DFT results

r2SCAN+rVV10 run on Rb2KMg2F7 (I4/mmm, tetragonal) finished: formation energy = -3.5 eV/atom
r2SCAN+rVV10 run on Na3SbO (Pnnm) finished: formation energy = -1.1 eV/atom
r2SCAN run on TlBaI3 (Pnma, orthorhombic) finished: formation energy = -1.6 eV/atom
HSE06+D3 run on CsZn2AlTe4 (P3_221, trigonal) finished: formation energy = -0.6 eV/atom
r2SCAN+rVV10 run on Pd3Se2 (R32) finished: formation energy = -0.3 eV/atom
r2SCAN0 run on Sr8Ca7AuO16 (P-1, triclinic) finished: formation energy = -2.8 eV/atom
r2SCAN run on CoNiSi (Pnma, orthorhombic) finished: formation energy = -0.4 eV/atom
r2SCAN run on Ge2SeS2 (P2_1/c, monoclinic) finished: formation energy = -0.3 eV/atom
r2SCAN+U+rVV10 run on MoB2O6 (P2/c, monoclinic) finished: formation energy = -2.2 eV/atom
r2SCAN run on Er3WN3 (P4/nmm, tetragonal) finished: formation energy = -1.7 eV/atom
r2SCAN run on AlB2-type MnB2 (P6/mmm) finished: formation energy = -0.3 eV/atom [experimental value: formation enthalpy -94.14 kJ/mol (298 K)]
r2SCAN+rVV10 run on MgInAlSnSb4 (P222, orthorhombic) finished: formation energy = -0.2 eV/atom
r2SCAN+rVV10 run on Bi4Mo2O11(O2) (P1, triclinic) finished: formation energy = -1.6 eV/atom
r2SCAN+rVV10 run on BaSr2CuSbTe2 (P6_3/mmc, hexagonal) finished: formation energy = -1.5 eV/atom
HSEsol run on Rb8WMo8Sb6TeO48 (C2, monoclinic) finished: formation energy = -1.9 eV/atom
r2SCAN+rVV10 run on K2Ir5In2Sn8 (P-3m1, trigonal) finished: formation energy = -0.3 eV/atom
r2SCAN run on EuMg11Si12O36 (Pmm2) finished: formation energy = -2.8 eV/atom
r2SCAN run on cubic diamond (C) finished: formation energy = 0.1 eV/atom [experimental value: formation enthalpy 1.895 kJ/mol (diamond, 298 K, relative to graphite)]
r2SCAN run on KLaTiOF6 (P2_1, monoclinic) finished: formation energy = -3.8 eV/atom
r2SCAN+rVV10 run on Mg4Se3Br2 (Fdd2, orthorhombic) finished: formation energy = -1.6 eV/atom
r2SCAN+D4 run on In2Se (P-3m1, trigonal) finished: formation energy = -0.4 eV/atom
HSE06+D3 run on Cd2ZnBeTe4 (I-4, tetragonal) finished: formation energy = -0.5 eV/atom
HSE06 run on NaSrCaHf2TaO9 (Pnma, orthorhombic) finished: formation energy = -3.2 eV/atom
r2SCAN run on K3Ir9In3Sn8 (R32, rhombohedral) finished: formation energy = -0.2 eV/atom